crystal, space group, method, result
monoclinic Ba3PtSn3, "C2/m, #12", DFT (r2SCAN), barium 5p occupation number per atom 6.0; centre of gravity of the occupied Ba 5p states with respect to the Fermi energy -13.98 eV; platinum 5d occupation number per atom 9.2; centre of gravity of the occupied Pt 5d states with respect to the Fermi energy -3.00 eV; tin 5s occupation number per atom 1.6; centre of gravity of the occupied Sn 5s states with respect to the Fermi energy -7.07 eV
rhombohedral SrPt6Al12, "R-3m, #166", DFT (r2SCAN), platinum 5d occupation number per atom 9.0; centre of gravity of the occupied Pt 5d states with respect to the Fermi energy -4.72 eV; aluminum 3p occupation number per atom 2.2; centre of gravity of the occupied Al 3p states with respect to the Fermi energy -4.22 eV